Relaxed structures from a DFT study of these cases:
- an O vacancy with 2 N in place of 2 O beside it near the interface of amorphous HfO2 on monolayer WSe2
- an O vacancy near the interface of amorphous HfO2 on monolayer WSe2

They can include metastable forms and reference structures, such as a clean host or a free molecule. Learned potentials proposed many of the starting structures, and made any amorphous part.

A periodic cell (H8Hf50N2O101Se32W16), relaxed in r2SCAN+rVV10:
209
Lattice="13.1978 0 0 0 11.4296 0 0 0 20.1295" pbc="T T T"
Se 6.931 3.503 1.529
Se 10.271 3.499 1.55
Se 8.598 6.391 1.535
Se 1.961 0.633 1.605
Se 8.609 0.646 1.556
Se 5.269 0.67 1.597
Se 11.896 0.65 1.589
Se 0.326 3.503 1.571
Se 3.596 3.477 1.586
Se 1.967 6.376 1.589
Se 5.244 6.37 1.552
Se 11.902 6.363 1.57
Se 0.333 9.224 1.588
Se 10.261 9.239 1.573
Se 3.597 9.265 1.604
Se 6.96 9.254 1.567
W 5.283 2.586 3.233
W 8.604 2.562 3.198
W 0.321 5.407 3.245
W 3.606 5.4 3.225
W 6.938 5.419 3.181
W 10.244 5.41 3.209
W 5.278 8.298 3.203
W 8.6 8.288 3.221
W 11.887 8.262 3.247
W 6.955 11.152 3.236
W 1.955 2.54 3.256
W 11.881 2.554 3.251
W 1.978 8.278 3.262
W 0.326 11.119 3.277
W 3.622 11.142 3.279
W 10.244 11.136 3.251
Se 6.975 3.529 4.847
Se 5.281 6.37 4.825
Se 1.971 0.648 4.947
Se 5.312 0.697 4.92
Se 8.593 0.681 4.904
Se 11.876 0.659 4.934
Se 0.314 3.517 4.922
Se 3.6 3.507 4.893
Se 10.222 3.521 4.893
Se 1.965 6.358 4.899
Se 8.58 6.362 4.853
Se 11.867 6.355 4.913
Se 0.325 9.209 4.937
Se 3.648 9.218 4.921
Se 6.936 9.229 4.883
Se 10.235 9.222 4.913
H 5.808 6.822 7.03
O 5.326 3.639 7.144
H 2.757 5.826 7.223
H 8.546 7.077 7.309
H 0.402 0.439 7.509
O 3.505 6.206 7.704
O 0.203 10.931 7.678
O 0.971 2.16 7.756
Hf 5.657 1.831 7.934
O 11.074 2.482 7.876
O 6.115 6.441 7.864
O 8.455 7.769 7.979
O 3.906 1.038 8.148
O 2.962 9.491 8.207
O 13.155 5.154 8.441
Hf 12.756 3.28 8.587
O 1.111 7.784 8.554
N 6.279 0.003 8.699
Hf 4.967 4.824 8.679
O 11.995 8.737 8.925
O 10.755 6.47 8.994
Hf 2.353 1.942 9.134
O 3.173 3.852 9.133
Hf 3.044 7.654 9.141
Hf 0.708 9.75 9.109
Hf 4.294 10.574 9.219
Hf 10.072 8.304 9.293
N 8.822 3.786 9.447
O 5.127 8.646 9.365
Hf 10.124 2.137 9.527
Hf 6.905 7.501 9.469
O 5.777 2.971 9.566
Hf 12.787 6.773 9.567
O 9.899 11.306 9.711
O 2.145 0.011 9.799
O 8.176 9.197 9.881
Hf 7.812 11.182 9.951
O 6.48 5.535 10.13
O 0.864 3.007 10.228
O 4.077 6.13 10.215
O 11.893 1.339 10.367
O 11.384 3.658 10.351
Hf 9.914 5.183 10.491
O 1.629 6.286 10.616
O 2.276 9.073 10.648
O 8.815 7.029 10.696
O 8.34 1.536 10.813
Hf 7.347 3.406 10.828
O 13.119 10.591 10.936
Hf 2.392 4.436 10.991
O 3.221 2.152 11.113
O 13.151 8.071 11.225
O 10.517 8.993 11.215
O 11.623 6.106 11.344
O 4.361 10.817 11.292
Hf 11.223 11.094 11.365
O 6.428 7.858 11.585
O 7.072 10.499 11.694
Hf 1.779 10.998 11.82
Hf 12.72 2.652 11.854
Hf 5.256 6.095 11.88
O 8.892 4.349 12.06
Hf 1.734 7.759 12.149
Hf 8.476 8.718 12.073
O 6.355 1.904 12.26
Hf 4.448 1.33 12.401
O 0.931 4.253 12.405
O 6.361 4.478 12.447
O 3.783 4.72 12.382
O 3.846 7.841 12.45
Hf 11.715 7.632 12.643
Hf 5.291 9.384 12.592
O 0.824 1.252 12.662
O 11.287 1.223 12.765
O 9.369 10.679 12.865
Hf 7.64 0.517 13.171
O 1.403 9.521 13.18
O 3.019 0.17 13.339
O 11.833 3.701 13.37
O 9.761 8.034 13.493
O 0.454 7.125 13.633
O 11.92 9.55 13.635
O 5.62 11.306 13.622
O 8.599 2.23 13.732
O 7.163 8.948 13.706
Hf 7.856 4.211 13.827
O 3.733 2.492 13.976
Hf 0.081 5.058 14.149
O 7.991 6.214 14.073
O 11.464 6.176 14.146
O 5.243 6.315 14.054
Hf 10.556 2.401 14.256
Hf 4.297 4.377 14.423
Hf 1.93 1.529 14.466
O 2.679 5.616 14.584
O 4.805 9.008 14.62
O 0.739 3.126 14.849
Hf 10.259 10.036 14.769
O 6.261 3.858 15.031
Hf 0.357 9.407 15.036
O 9.604 4.239 15.116
Hf 9.765 6.47 15.138
Hf 6.655 7.528 15.07
O 7.705 11.353 15.123
O 10.219 0.654 15.309
Hf 3.505 7.302 15.262
O 1.256 11.241 15.439
Hf 5.63 10.727 15.563
O 2.064 8.599 15.79
O 10.185 8.344 15.917
O 11.953 10.319 16.006
O 11.528 2.59 16.103
O 13.18 5.186 16.168
O 7.97 6.844 16.422
O 5.207 7.11 16.401
O 2.331 2.069 16.481
O 4.24 4 16.518
O 6.08 1.133 16.638
O 6.688 9.346 16.591
O 12.888 8.016 16.844
O 4.026 11.061 16.814
Hf 8.332 0.768 16.949
O 8.151 2.846 16.872
Hf 0.263 3.212 16.903
Hf 6.215 3.387 17.033
Hf 11.42 0.57 17.14
O 10.224 5.824 17.074
O 2.961 6.586 17.079
Hf 10.108 3.719 17.248
O 9.636 10.594 17.169
Hf 1.966 0.143 17.413
O 0.109 1.182 17.598
Hf 1.689 8.006 17.839
Hf 10.827 8.893 17.78
Hf 12.384 6.115 17.911
O 9.989 1.679 18
O 6.469 5.132 18.016
Hf 3.239 3.116 18.082
O 11.914 4.091 18.167
Hf 4.754 6.471 18.219
Hf 8.182 6.426 18.305
O 1.405 9.95 18.33
Hf 5.102 0.503 18.421
O 1.44 3.758 18.377
O 7.329 0.048 18.545
Hf 7.097 9.422 18.544
O 5.253 2.584 18.641
O 8.88 8.362 18.587
O 11.769 10.528 18.693
O 3.138 1.126 18.794
O 9.021 4.571 18.914
O 0.814 6.61 18.888
O 11.271 7.395 18.935
O 6.474 7.486 18.903
O 3.62 8.078 18.927
H 12.714 10.402 18.905
O 3.643 4.971 19.139
H 2.72 5.286 19.232
H 4.122 8.911 19.151
O 5.276 10.087 19.159
H 8.485 3.98 19.46

A periodic cell (H8Hf50N2O101Se32W16, charge +2), relaxed in r2SCAN+rVV10:
209
Lattice="13.1978 0 0 0 11.4296 0 0 0 20.1295" pbc="T T T"
Se 8.612 0.602 1.545
Se 6.947 3.455 1.533
Se 8.6 6.345 1.54
Se 1.988 0.595 1.602
Se 5.285 0.62 1.609
Se 11.912 0.593 1.584
Se 3.624 3.423 1.593
Se 0.342 3.453 1.571
Se 10.282 3.454 1.557
Se 1.998 6.331 1.584
Se 5.261 6.316 1.571
Se 11.914 6.306 1.567
Se 0.344 9.179 1.586
Se 3.621 9.202 1.605
Se 6.974 9.2 1.564
Se 10.271 9.188 1.576
W 8.617 2.507 3.204
W 11.902 2.487 3.249
W 3.616 5.324 3.238
W 0.368 5.373 3.237
W 6.954 5.358 3.195
W 10.237 5.379 3.21
W 8.613 8.234 3.227
W 11.904 8.195 3.242
W 5.306 8.259 3.21
W 6.969 11.091 3.235
W 10.237 11.101 3.243
W 1.96 2.502 3.264
W 5.312 2.548 3.251
W 1.97 8.229 3.266
W 0.367 11.083 3.276
W 3.636 11.071 3.278
Se 5.29 6.312 4.825
Se 5.323 0.627 4.913
Se 8.601 0.629 4.91
Se 11.89 0.601 4.929
Se 3.639 3.447 4.924
Se 0.325 3.474 4.918
Se 6.99 3.479 4.875
Se 10.241 3.475 4.885
Se 1.984 6.314 4.913
Se 8.589 6.317 4.872
Se 11.886 6.3 4.908
Se 0.331 9.168 4.937
Se 3.659 9.158 4.928
Se 6.956 9.183 4.899
Se 10.254 9.178 4.905
Se 1.995 0.605 4.953
H 5.577 7.018 7.077
O 5.426 3.623 7.248
H 8.544 7.16 7.327
H 0.365 0.569 7.473
H 2.614 5.767 7.47
O 11.183 2.187 7.627
O 0.194 11.043 7.579
O 0.918 2.269 7.742
O 3.421 6.247 7.707
O 6.007 6.569 7.813
O 8.437 7.855 7.989
Hf 5.944 1.936 8.234
O 2.846 9.549 8.196
O 3.943 1.158 8.267
O 13.018 5.173 8.44
O 1.054 7.852 8.495
Hf 12.629 3.284 8.598
Hf 4.927 4.897 8.685
N 6.114 11.316 8.808
O 11.981 8.878 8.874
N 7.925 2.055 8.969
Hf 0.675 9.864 9.027
Hf 10.024 1.913 9.131
Hf 2.344 2.015 9.092
O 3.071 3.943 9.104
O 10.737 6.66 9.08
Hf 3.003 7.714 9.164
Hf 4.186 10.676 9.213
Hf 10.052 8.522 9.296
Hf 6.82 7.63 9.437
O 4.962 8.639 9.366
Hf 12.793 6.872 9.5
O 10.615 3.843 9.576
O 9.934 11.231 9.596
O 2.021 0.088 9.792
O 5.592 3.146 9.798
O 8.13 9.296 9.873
Hf 7.773 11.3 9.922
O 6.484 5.679 10.03
O 0.701 3.087 10.241
O 4.011 6.117 10.248
O 11.646 1.67 10.45
Hf 9.951 5.422 10.59
O 1.564 6.337 10.579
O 2.136 9.124 10.645
O 8.753 7.123 10.713
Hf 7.323 2.996 10.9
O 12.984 10.732 10.916
Hf 2.366 4.477 10.991
O 3.096 2.218 11.127
O 13.019 8.045 11.232
O 10.486 9.06 11.24
O 8.539 1.284 11.32
O 4.236 10.845 11.304
Hf 11.096 11.201 11.383
O 11.556 5.969 11.476
O 6.349 7.901 11.564
O 7.031 10.503 11.699
O 8.792 4.19 11.763
Hf 5.287 6.06 11.828
Hf 1.713 10.986 11.811
Hf 12.794 2.594 11.982
Hf 1.67 7.78 12.143
Hf 8.423 8.765 12.071
O 6.28 1.817 12.177
Hf 4.337 1.335 12.379
O 0.931 4.26 12.448
O 6.343 4.401 12.361
O 3.77 4.726 12.378
O 3.743 7.884 12.457
Hf 5.228 9.408 12.578
O 0.822 1.247 12.729
Hf 11.674 7.671 12.719
O 11.346 1.168 12.891
O 9.373 10.643 12.937
Hf 7.655 0.482 13.146
O 1.296 9.539 13.178
O 2.961 0.17 13.338
O 11.791 3.7 13.357
O 9.711 8.003 13.49
O 0.438 7.106 13.631
O 5.584 11.331 13.625
Hf 7.819 4.219 13.747
O 7.114 8.956 13.701
O 11.872 9.479 13.74
O 8.532 2.259 13.798
O 3.714 2.491 13.987
O 7.978 6.201 13.992
O 5.231 6.316 13.982
Hf 0.06 5.064 14.175
O 11.457 6.189 14.197
Hf 10.515 2.402 14.289
Hf 4.276 4.396 14.398
Hf 1.932 1.528 14.527
O 2.661 5.605 14.596
O 4.769 9.007 14.612
Hf 10.194 10.053 14.847
O 0.7 3.104 14.871
O 6.274 3.898 14.992
Hf 6.619 7.509 15.021
O 9.584 4.265 15.082
Hf 9.724 6.464 15.133
Hf 0.32 9.434 15.079
O 7.73 11.276 15.137
Hf 3.464 7.313 15.237
O 10.152 0.687 15.393
Hf 5.636 10.715 15.539
O 1.252 11.241 15.487
O 2.022 8.591 15.807
O 10.149 8.336 15.944
O 11.925 10.356 16.043
O 11.507 2.606 16.127
O 13.18 5.19 16.199
O 5.174 7.059 16.346
O 7.931 6.808 16.371
O 2.325 2.069 16.512
O 4.242 3.993 16.509
O 6.094 1.14 16.601
O 6.651 9.293 16.573
O 4.032 11.065 16.819
Hf 8.332 0.774 16.922
O 8.158 2.854 16.871
Hf 0.25 3.22 16.936
O 12.846 8.031 16.891
Hf 6.212 3.371 16.99
O 10.177 5.826 17.101
O 2.937 6.588 17.076
Hf 11.405 0.579 17.202
O 9.624 10.576 17.21
Hf 10.093 3.719 17.265
Hf 1.96 0.141 17.454
O 0.102 1.188 17.642
Hf 10.818 8.879 17.8
Hf 12.367 6.121 17.938
Hf 1.683 8 17.856
O 9.974 1.689 18.047
O 6.459 5.11 18
Hf 3.251 3.111 18.084
O 11.901 4.1 18.199
Hf 4.744 6.449 18.177
Hf 8.164 6.396 18.256
Hf 5.116 0.49 18.395
O 1.448 3.748 18.406
O 1.407 9.944 18.372
O 7.313 0.024 18.511
Hf 7.087 9.396 18.498
O 5.267 2.569 18.623
O 8.859 8.325 18.592
O 11.763 10.514 18.735
O 3.151 1.124 18.819
O 8.993 4.558 18.945
O 0.801 6.612 18.922
O 6.45 7.464 18.882
O 3.623 8.06 18.932
H 12.717 10.377 18.906
O 11.259 7.39 18.989
H 4.135 8.891 19.139
O 3.647 4.965 19.157
H 2.718 5.271 19.213
O 5.285 10.083 19.192
H 8.399 3.951 19.405

A periodic cell (H8Hf50N2O101Se32W16, charge +1, net moment 1 μB), relaxed in r2SCAN+rVV10:
209
Lattice="13.1978 0 0 0 11.4296 0 0 0 20.1295" pbc="T T T"
Se 8.607 0.604 1.541
Se 6.934 3.457 1.526
Se 10.272 3.457 1.549
Se 8.594 6.347 1.532
Se 1.971 0.597 1.597
Se 5.273 0.624 1.592
Se 11.902 0.603 1.579
Se 3.607 3.428 1.584
Se 0.333 3.457 1.565
Se 1.979 6.331 1.58
Se 5.249 6.32 1.556
Se 11.905 6.313 1.562
Se 0.336 9.18 1.581
Se 3.604 9.21 1.595
Se 6.962 9.204 1.558
Se 10.261 9.192 1.568
W 5.293 2.541 3.238
W 8.604 2.513 3.196
W 11.89 2.502 3.244
W 3.607 5.34 3.227
W 0.339 5.368 3.236
W 6.944 5.367 3.183
W 10.237 5.375 3.204
W 8.602 8.239 3.219
W 11.892 8.209 3.238
W 5.285 8.256 3.2
W 6.957 11.101 3.225
W 10.237 11.098 3.238
W 1.96 2.501 3.258
W 1.975 8.232 3.259
W 0.344 11.081 3.269
W 3.626 11.085 3.268
Se 5.28 6.318 4.819
Se 1.982 0.605 4.945
Se 5.311 0.633 4.908
Se 8.592 0.631 4.9
Se 11.88 0.608 4.923
Se 0.316 3.474 4.916
Se 3.622 3.455 4.913
Se 6.976 3.482 4.859
Se 10.227 3.477 4.882
Se 1.971 6.314 4.902
Se 8.58 6.319 4.86
Se 11.873 6.308 4.906
Se 0.326 9.169 4.931
Se 3.651 9.168 4.92
Se 6.94 9.186 4.883
Se 10.241 9.181 4.902
H 5.652 6.966 7.036
O 5.427 3.624 7.264
H 8.545 7.192 7.301
H 2.647 5.807 7.395
H 0.368 0.576 7.464
O 11.196 2.194 7.636
O 0.188 11.057 7.604
O 0.936 2.271 7.744
O 3.442 6.259 7.71
O 6.037 6.551 7.818
O 8.446 7.864 7.988
Hf 5.962 1.938 8.231
O 2.853 9.559 8.208
O 3.957 1.161 8.281
O 13.028 5.186 8.433
O 1.065 7.857 8.496
Hf 12.648 3.296 8.578
Hf 4.933 4.894 8.685
N 6.131 11.318 8.809
O 11.991 8.878 8.877
N 7.94 2.062 8.978
Hf 0.687 9.87 9.03
Hf 10.04 1.914 9.136
Hf 2.353 2.014 9.095
O 3.077 3.944 9.11
O 10.746 6.661 9.084
Hf 3.015 7.718 9.156
Hf 4.208 10.68 9.213
Hf 10.061 8.523 9.291
Hf 6.83 7.628 9.432
O 4.974 8.637 9.363
Hf 12.805 6.878 9.497
O 10.643 3.84 9.593
O 9.942 11.23 9.597
O 2.025 0.091 9.804
O 5.603 3.142 9.805
O 8.14 9.295 9.879
Hf 7.784 11.3 9.923
O 6.483 5.684 10.042
O 0.698 3.09 10.236
O 4.009 6.124 10.254
O 11.646 1.654 10.464
Hf 9.963 5.421 10.59
O 1.561 6.335 10.582
O 8.757 7.12 10.71
O 2.143 9.124 10.652
Hf 7.33 2.992 10.902
O 12.988 10.728 10.925
Hf 2.372 4.48 10.989
O 3.1 2.225 11.133
O 13.025 8.047 11.234
O 10.491 9.058 11.24
O 8.544 1.28 11.329
O 4.253 10.846 11.304
Hf 11.101 11.199 11.39
O 11.561 5.971 11.482
O 6.355 7.904 11.566
O 7.038 10.503 11.701
O 8.795 4.194 11.762
Hf 5.291 6.064 11.827
Hf 1.713 10.98 11.815
Hf 12.798 2.591 11.977
Hf 1.678 7.778 12.143
Hf 8.428 8.762 12.068
O 6.285 1.817 12.183
Hf 4.341 1.333 12.376
O 0.936 4.255 12.445
O 6.344 4.402 12.367
O 3.775 4.729 12.377
O 3.75 7.888 12.466
Hf 5.239 9.41 12.582
O 0.827 1.246 12.726
Hf 11.68 7.673 12.719
O 11.355 1.163 12.902
O 9.38 10.643 12.938
Hf 7.658 0.482 13.148
O 1.298 9.533 13.183
O 2.966 0.168 13.336
O 11.788 3.702 13.344
O 9.716 7.999 13.484
O 0.442 7.096 13.623
O 5.59 11.331 13.63
Hf 7.823 4.222 13.747
O 7.125 8.958 13.702
O 11.876 9.479 13.745
O 8.535 2.262 13.798
O 3.721 2.49 13.985
O 7.98 6.204 13.993
O 5.24 6.32 13.984
Hf 0.057 5.061 14.164
O 11.46 6.191 14.197
Hf 10.518 2.405 14.287
Hf 4.288 4.395 14.394
Hf 1.937 1.53 14.524
O 2.674 5.603 14.592
O 4.782 9.009 14.616
Hf 10.196 10.064 14.849
O 0.696 3.099 14.859
O 6.282 3.902 14.993
Hf 6.628 7.516 15.028
O 9.588 4.27 15.075
Hf 9.727 6.469 15.131
Hf 0.321 9.433 15.088
O 7.737 11.28 15.138
Hf 3.476 7.312 15.231
O 10.152 0.695 15.393
Hf 5.641 10.719 15.547
O 1.255 11.246 15.485
O 2.036 8.595 15.793
O 10.15 8.345 15.939
O 11.925 10.369 16.04
O 11.509 2.611 16.121
O 13.189 5.191 16.184
O 5.183 7.062 16.347
O 7.938 6.809 16.374
O 2.325 2.079 16.506
O 4.248 3.991 16.502
O 6.1 1.144 16.603
O 6.662 9.3 16.577
O 4.033 11.078 16.813
Hf 8.333 0.782 16.924
O 8.162 2.86 16.863
Hf 0.256 3.224 16.928
O 12.859 8.042 16.86
Hf 6.218 3.382 16.995
O 10.187 5.828 17.089
O 2.946 6.59 17.067
Hf 11.408 0.588 17.203
O 9.626 10.586 17.207
Hf 10.097 3.728 17.262
Hf 1.965 0.151 17.451
O 0.104 1.196 17.637
Hf 1.695 8.006 17.843
Hf 10.817 8.89 17.797
Hf 12.374 6.127 17.919
O 9.976 1.699 18.044
O 6.462 5.12 17.998
Hf 3.254 3.122 18.083
O 11.909 4.107 18.186
Hf 4.748 6.461 18.182
Hf 8.167 6.406 18.266
Hf 5.119 0.5 18.4
O 1.451 3.761 18.393
O 1.409 9.95 18.352
O 7.316 0.035 18.515
Hf 7.091 9.407 18.511
O 5.271 2.581 18.619
O 8.866 8.334 18.583
O 11.762 10.523 18.73
O 3.154 1.135 18.811
O 9.001 4.567 18.933
O 0.806 6.618 18.895
O 6.457 7.473 18.877
O 3.627 8.076 18.912
H 12.711 10.389 18.922
O 11.268 7.396 18.963
O 3.652 4.973 19.143
H 4.136 8.907 19.131
H 2.726 5.281 19.224
O 5.279 10.085 19.164
H 8.436 3.967 19.437

A periodic cell (H8Hf50N2O101Se32W16), relaxed in r2SCAN+rVV10:
209
Lattice="13.1978 0 0 0 11.4296 0 0 0 20.1295" pbc="T T T"
Se 8.624 0.621 1.539
Se 6.945 3.472 1.52
Se 10.284 3.47 1.542
Se 5.258 6.336 1.541
Se 8.61 6.361 1.524
Se 6.973 9.221 1.549
Se 1.977 0.611 1.596
Se 5.283 0.642 1.575
Se 11.913 0.624 1.574
Se 3.613 3.445 1.581
Se 0.345 3.472 1.565
Se 1.983 6.342 1.581
Se 11.917 6.331 1.561
Se 0.348 9.193 1.576
Se 3.611 9.231 1.59
Se 10.275 9.208 1.559
W 5.3 2.548 3.225
W 8.614 2.532 3.189
W 11.897 2.524 3.24
W 0.335 5.377 3.236
W 3.623 5.365 3.218
W 6.953 5.388 3.171
W 10.256 5.383 3.198
W 11.901 8.233 3.234
W 5.291 8.265 3.188
W 8.613 8.258 3.207
W 6.965 11.122 3.214
W 10.258 11.107 3.232
W 1.977 2.514 3.255
W 1.994 8.248 3.251
W 0.342 11.09 3.262
W 3.641 11.111 3.26
Se 6.983 3.498 4.842
Se 5.295 6.339 4.811
Se 8.592 6.335 4.845
Se 1.991 0.615 4.935
Se 8.604 0.645 4.887
Se 11.89 0.625 4.915
Se 5.325 0.652 4.902
Se 0.327 3.487 4.913
Se 3.632 3.474 4.9
Se 10.235 3.492 4.878
Se 1.981 6.327 4.889
Se 11.88 6.328 4.901
Se 0.34 9.182 4.923
Se 3.665 9.189 4.908
Se 6.948 9.203 4.865
Se 10.248 9.196 4.897
H 5.75 6.891 7
H 2.728 5.883 7.249
O 5.438 3.616 7.276
H 8.559 7.221 7.276
H 0.381 0.576 7.451
O 11.219 2.189 7.647
O 0.193 11.066 7.63
O 0.966 2.27 7.743
O 3.483 6.27 7.714
O 6.089 6.516 7.824
O 8.465 7.869 7.988
Hf 5.987 1.929 8.222
O 2.866 9.562 8.22
O 3.981 1.153 8.299
O 13.043 5.192 8.431
O 1.084 7.855 8.497
Hf 12.675 3.3 8.555
Hf 4.95 4.882 8.688
N 6.155 11.31 8.811
O 12.008 8.873 8.882
N 7.961 2.058 8.986
Hf 0.708 9.869 9.032
Hf 10.063 1.907 9.142
Hf 2.372 2.007 9.098
O 3.094 3.935 9.12
O 10.761 6.657 9.089
Hf 3.033 7.712 9.147
Hf 4.235 10.673 9.216
Hf 10.077 8.521 9.287
Hf 6.851 7.615 9.428
O 4.997 8.627 9.356
Hf 12.823 6.878 9.494
O 10.675 3.828 9.608
O 9.957 11.218 9.6
O 2.039 0.088 9.816
O 5.622 3.128 9.806
O 8.155 9.286 9.887
Hf 7.803 11.292 9.927
O 6.49 5.675 10.059
O 0.703 3.081 10.231
O 4.019 6.127 10.254
O 11.65 1.63 10.481
Hf 9.98 5.414 10.589
O 1.568 6.327 10.586
O 8.766 7.108 10.707
O 2.158 9.119 10.659
Hf 7.343 2.982 10.903
O 13 10.717 10.935
Hf 2.382 4.475 10.988
O 3.113 2.224 11.14
O 13.038 8.041 11.237
O 10.503 9.047 11.241
O 8.559 1.27 11.337
O 4.278 10.838 11.306
Hf 11.112 11.188 11.4
O 11.571 5.965 11.489
O 6.369 7.9 11.57
O 7.053 10.496 11.706
O 8.801 4.193 11.759
Hf 5.301 6.064 11.829
Hf 1.721 10.968 11.82
Hf 12.809 2.581 11.974
Hf 1.694 7.77 12.143
Hf 8.441 8.75 12.068
O 6.298 1.807 12.185
Hf 4.354 1.324 12.375
O 0.945 4.242 12.442
O 6.344 4.393 12.379
O 3.782 4.731 12.376
O 3.766 7.883 12.475
Hf 5.258 9.405 12.591
O 0.84 1.238 12.725
Hf 11.694 7.667 12.721
O 11.371 1.15 12.915
O 9.395 10.635 12.942
Hf 7.671 0.474 13.153
O 1.308 9.52 13.188
O 2.979 0.16 13.335
O 11.792 3.696 13.332
O 9.729 7.984 13.478
O 0.457 7.077 13.616
O 5.604 11.324 13.638
Hf 7.835 4.22 13.747
O 7.142 8.951 13.706
O 8.545 2.258 13.796
O 11.888 9.47 13.75
O 3.737 2.483 13.982
O 7.989 6.201 13.998
O 5.257 6.318 13.99
Hf 0.062 5.051 14.156
O 11.472 6.185 14.2
Hf 10.528 2.402 14.287
Hf 4.311 4.387 14.39
Hf 1.951 1.526 14.522
O 2.697 5.592 14.595
O 4.801 9.004 14.624
O 0.701 3.088 14.85
Hf 10.207 10.069 14.856
O 6.301 3.899 14.999
Hf 6.645 7.515 15.041
O 9.6 4.267 15.069
Hf 9.738 6.466 15.132
Hf 0.332 9.429 15.096
O 7.753 11.276 15.142
Hf 3.495 7.302 15.232
O 10.159 0.697 15.396
O 1.27 11.244 15.483
Hf 5.655 10.715 15.559
O 2.054 8.588 15.784
O 10.161 8.346 15.937
O 11.937 10.378 16.035
O 11.52 2.611 16.116
O 0.007 5.186 16.173
O 7.956 6.802 16.382
O 5.199 7.058 16.355
O 2.333 2.083 16.5
O 4.264 3.981 16.496
O 6.115 1.14 16.609
O 6.681 9.3 16.587
O 12.875 8.046 16.841
O 4.044 11.084 16.811
Hf 8.343 0.782 16.929
O 8.175 2.859 16.857
Hf 0.27 3.22 16.922
Hf 6.233 3.388 17.004
O 10.21 5.822 17.078
O 2.963 6.586 17.066
Hf 11.419 0.589 17.207
O 9.639 10.588 17.202
Hf 10.109 3.728 17.261
Hf 1.981 0.154 17.45
O 0.116 1.197 17.633
Hf 1.711 8.006 17.837
Hf 10.824 8.889 17.799
Hf 12.389 6.122 17.909
O 9.988 1.7 18.043
O 6.472 5.124 18.002
Hf 3.267 3.127 18.084
O 11.925 4.103 18.176
Hf 4.76 6.468 18.194
Hf 8.178 6.41 18.282
O 1.419 9.95 18.334
Hf 5.132 0.506 18.412
O 1.463 3.768 18.38
O 7.331 0.039 18.522
Hf 7.104 9.414 18.533
O 5.283 2.587 18.619
O 8.881 8.337 18.575
O 11.769 10.523 18.725
O 3.166 1.142 18.804
O 9.018 4.57 18.923
O 0.819 6.616 18.875
O 11.28 7.39 18.943
O 6.473 7.477 18.877
O 3.636 8.085 18.898
H 12.711 10.394 18.947
O 3.666 4.975 19.134
H 4.141 8.916 19.13
O 5.282 10.083 19.142
H 2.743 5.284 19.243
H 8.489 3.98 19.476
